Q: What does a tunnelling model on HSE06 + spin-orbit coupling give for S substituting for Si in atomic layer 1 of the interface between amorphous Ti₀.₆₂Si₀.₃₈ and Si (site 1, coordinated by 2 Ti and 5 Si, sample 2)?
A: The log10(ρc [Ω·cm²]) is -8.99.

Task: estimate the a tunnelling model on r2SCAN (VASP, relaxed) result for the Ge-site P impurity in the a-Ti₀.₃₃(Si,Ge)0.67 contact layer on Si₀.₅Ge₀.₅ (sample 3, site 5, coordination shell: 3 Ti, 2 Si).
Answer: log10(ρc [Ω·cm²]) -9.13